1. AgZn2O(BO3) (P21/c): r²SCAN bulk modulus 86 GPa